{"compound": "TaSi2", "space_group": "P6222", "system": "dissolved Co, rich limits set by the pure elements or spontaneous vacancies, ignoring other compounds", "method": "RPBE on r²SCAN geometries", "remark": "not checked against measurements", "Ta-rich equilibrium activation enthalpy of interstitial diffusion, with its most stable site as the zero of energy [eV]": 3.50, "Si-rich equilibrium activation enthalpy of interstitial diffusion, with its most stable site as the zero of energy [eV]": 3.11}
{"compound": "the aqueous cleavage of the Ge-Ge bond of GeH2(OH)-GeH3 (a cluster model of germanium) by HF2⁻", "system": "3 further explicit waters, etchant at 1 mol/L, direct path with no adduct", "method": "PBE0-D3(BJ)/SMD//B3LYP-D4", "remark": "this method missed its lab check; the vibrations don't confirm a saddle; ωB97M-V's barriers for Ge and SiGe are far above those from measured etch rates", "largest free energy barrier at 25 °C measured from the reactants or any preceding minimum [kJ/mol]": 129.1, "log10(k_Eyring/s⁻¹) per bond at 25 °C with 1 mol/L etchant": -9.8}
{"compound": "rutile (titania)", "system": "tungsten substituting for titanium, charge +1, spin 1/2, about D2h symmetry, nucleus: O with 1 W at 1.92 Å and 2 Ti at 2.05 Å, 1.92 Å from the atom with the most spin, mean of 2 alike", "method": "PBEsol on HSE06 geometries", "¹⁷O Fermi contact term [MHz]": 0.98, "¹⁷O axial hyperfine parameter b with A∥ = a + 2b [MHz]": 0.74, "¹⁷O quadrupole coupling constant [MHz]": 0.89, "spin-up minus spin-down electron count in the atom's Voronoi cell [electrons]": -0.003}
{"compound": "amorphous InGaZnO4 of low density (4.75 g/cm³)", "system": "Ga atom (bonded to 4 O; 3.02 Å from the defect) at an O vacancy (charge 0; the missing O was bonded to 2 In and 1 Zn; nearest metals Zn at 1.6 Å, In at 1.9 Å, In at 2.5 Å, Ga at 3.0 Å and Ga at 3.5 Å)", "method": "LAK on r²SCAN geometries", "remark": "such values missed their lab check; a learned potential made the glass", "⁷¹Ga quadrupolar coupling constant C_Q [MHz]": -17.7}